Simulation summary

HSE03 predicts that a neutral As vacancy (next to 3 Al and 1 In) in InAlAsSb (R3m) (32-atom cell) (remark: doubtful) has a net spin moment of the cell of 0.433 μB and a largest spin moment on one atom of 0.049 μB.
r2SCAN+D3(BJ) predicts that a Te atom occupying a vanadium lattice site in barium orthovanadate (R3̄m, No. 166) (with 12.5% tellurium) has a net spin moment of the cell of 1 μB and a largest spin moment on one atom of 0.211 μB.